Calculations on TaNiSi (F-43m, cubic) with DFT (LDA) yield a density of states within about 0.2 eV of the Fermi level of 0.714 states/eV per atom and a mean Fermi velocity of 3.894 10⁵ m/s.
With DFT-PBEsol, we obtain for PdSi (P213) a density of states within about 0.2 eV of the Fermi level of 0.316 states/eV per atom, a shear modulus (Hill average) of 28.88 GPa, a Young's modulus (Hill average) of 82.08 GPa, an elastic constant C11 of 194.8 GPa, an elastic constant C12 of 162.1 GPa and an elastic constant C44 of 42.22 GPa.
With DFT-PBE, we obtain for TiMoSi (P-62m, hexagonal) (keeping the TiCoSi lattice) a density of states within about 0.2 eV of the Fermi level of 0.877 states/eV per atom.
With WC, we obtain for NbN (Fm-3m) (at 5 GPa) (remark: doubtful) a density of states within about 0.2 eV of the Fermi level of 0.444 states/eV per atom.
Calculations on La2FeAlO6 (P4/mmm) with DFT-r2SCAN yield a density of states within about 0.2 eV of the Fermi level of 0.068 states/eV per atom and a spin polarisation near the Fermi level of -22.26 %.
Calculations on Mo3Ga (Pm-3n, cubic) (keeping the Cr3Ga lattice) with DFT-PBE yield a density of states within about 0.2 eV of the Fermi level of 0.265 states/eV per atom.
Calculations on BiRuAl2Se6 (R3) (at 5 GPa) with DFT-PBEsol yield a density of states within about 0.2 eV of the Fermi level of 0.446 states/eV per atom.
With DFT (LDA), we obtain for NiAuSn8 (C222) a density of states within about 0.2 eV of the Fermi level of 0.396 states/eV per atom.
With DFT-PBEsol, we obtain for PbHgTe2 (R-3m, rhombohedral) a density of states within about 0.2 eV of the Fermi level of 0.351 states/eV per atom and a mean Fermi velocity of 7.054 10⁵ m/s.
With SCAN, we obtain for L12 Pt3Pb (Pm-3m) a density of states within about 0.2 eV of the Fermi level of 0.284 states/eV per atom.
With DFT (LDA), we obtain for TaNbO2S2 (Cm, monoclinic) (+2.4% equibiaxial strain in (100)) a density of states within about 0.2 eV of the Fermi level of 0.443 states/eV per atom.
Calculations on cubic zirconium dihydride with DFT-PBE yield a density of states within about 0.2 eV of the Fermi level of 0.466 states/eV per atom and a mean Fermi velocity of 2.555 10⁵ m/s.
With PW91, we obtain for NbMo (R-3m, rhombohedral) a density of states within about 0.2 eV of the Fermi level of 0.931 states/eV per atom and a mean Fermi velocity of 5.688 10⁵ m/s.
Calculations on AgIn (C2/m, monoclinic) (-3.6% equibiaxial strain in (001)) with DFT-r2SCAN yield a density of states within about 0.2 eV of the Fermi level of 0.284 states/eV per atom, a mean Fermi velocity of 12.84 10⁵ m/s, an energy relative to the unstrained cell of 21.25 meV/atom and a mean in-plane stress, positive in tension of -4.749 GPa.
Calculations on nickel disilicide (Fm-3m, cubic) (-1.2% equibiaxial strain in (001)) with DFT (LDA) yield a density of states within about 0.2 eV of the Fermi level of 0.291 states/eV per atom, a mean Fermi velocity of 6.587 10⁵ m/s, an energy relative to the unstrained cell of 1.338 meV/atom and a mean in-plane stress, positive in tension of -1.604 GPa.
With DFT-PBEsol, we obtain for Ni6As2P (P-6, hexagonal) (+2.25% equibiaxial strain in (0001)) (remark: doubtful: the k-mesh, or the interpolation on it, may be too coarse) a density of states within about 0.2 eV of the Fermi level of 0.656 states/eV per atom.